## Rb2PtS2 (space group Immm)
perturbation theory for the dielectric response (r²SCAN) results
ε<sub>∞</sub> (polaron model input): 4.98

## CsYZnTe3 (space group Cmcm)
perturbation theory for the dielectric response (r²SCAN) results
ε<sub>∞</sub> (polaron model input): 6.07

## RbInBr<sub>3</sub> (space group R-3)
perturbation theory for the dielectric response (r²SCAN) results
ε<sub>∞</sub> (polaron model input): 4.24

## Ca<sub>2</sub>ZnP<sub>2</sub> (space group Pmmn)
r2SCAN results
ε<sub>∞</sub> (polaron model input): 8.78
static dielectric constant used in the polaron calculation: 22.8

## AlS (space group R3m)
perturbation theory for the dielectric response (r²SCAN) results
ε<sub>∞</sub> (polaron model input): 5.37

## CsGeCl3 (space group Cmc21)
perturbation theory for the dielectric response (r²SCAN) results
ε<sub>∞</sub> (polaron model input): 3.94

## Cd<sub>3</sub>AsI<sub>3</sub> (space group Pmm2)
perturbation theory for the dielectric response (r²SCAN) results
ε<sub>∞</sub> (polaron model input): 5.47

## MgSeS (space group Pmn2<sub>1</sub>)
perturbation theory for the dielectric response (r²SCAN) results
ε<sub>∞</sub> (polaron model input): 5.72